Calculated properties

1. Ga4SnSb2Te (space group I-4, no. 82), temperature: 900, bands: hse06, carriers: electrons, doping: 19: AMSET without the carriers' screening of phonons (r2SCAN's bands fitted to HSE06's, with spin-orbit coupling) intrinsic electron–polar-phonon scattering rate at 900 K 18.2 per ps, n-type Seebeck coefficient S (10¹⁹ cm⁻³, 900 K, AMSET) -298 μV K⁻¹